* Li₂GeSe₃ [#9]: PET-MAD-S 1.6 (machine-learned potential) mean atomic volume 23.8 A^3/atom
* Nb2CP [P63/mmc], As substituting for P, 1 in 8: DFT (PBEsol) energy of substitution 0.67 eV
* zirconium, film with its surfaces parallel to the (0001) planes, around 13 angstroms thick, outermost zirconium swapped out for scandium: DFT (PBEsol) vacuum work function 3.89 eV
* wurtzite aluminum phosphide [#186], (101̄0) surface, 16.7 Å thick: PBE+D3 calculated bandgap energy 1.84 eV [observed: bulk AlP (F-43m): band gap = 2.45 eV (300 K)]
* WSSe [#160]: DFT-LDA formation enthalpy -0.82 eV per atom
* ZrHf3O8 [Cmmm], (100) surface, 6.8 Å film: r2SCAN meta-GGA surface energy 0.96 J m-2
* SnPtTe4, (110) film, about 11 Å thick ({100} on the underlying cubic axes): HSE06 hybrid DFT calculated bandgap energy 0.40 eV
* ordered In₀.₅Ga₀.₅Te, V_Te[0] (next to 3 Ga) in a sheet, supercell size: 36 atoms: PBE+D4 ionisation energy 5.17 eV
* HfO2 [P42/nmc]: PBE0 calculated bandgap energy 7.05 eV [observed: HfO2 (amorphous): band gap = 5.7 eV (electron energy loss spectroscopy)]
* In2Ga4ScAlO12 [P1]: DFT (PBE) calculated bandgap energy 2.23 eV
* TaMoS4 [P-6m2], W substituting for Mo, 1 in 4: vdW-DF-cx energy of substitution 0.23 eV
* Zn₃S₂Se [#160]: Stillinger-Weber (force field) mean atomic volume 20.9 A^3/atom
* PdPtFe₂ [#47]: DFT (PBE) magnetization M 1.65 μ_B/atom
* Si₃Ge₂Sn [#44], (100) surface, hydrogen-terminated film, 4.0 Å thick: DFT (PBEsol) electron affinity χ 3.29 eV
* Mg2SnSiN4 [Pc]: WC (remark: doubtful: it includes the strain energy of another functional's geometry) formation enthalpy -0.83 eV per atom
* ordered In₀.₂₅Al₀.₇₅As₀.₂₅P₀.₂₅Sb₀.₅ [#25], Al_In[0], 32-atom cell, chemical potentials of the pure elements: revTPSS (remark: doubtful: it includes the strain energy of another functional's geometry) defect formation energy -0.45 eV